Simulation summary

CAM-B3LYP gives V substituting for Zr (site 2 of 2) in Mg2Zr3O8 (C2/m) (1 in 6) (remark: doubtful) a computed largest spacing between adjacent energy levels near the Fermi level of 6.463 eV.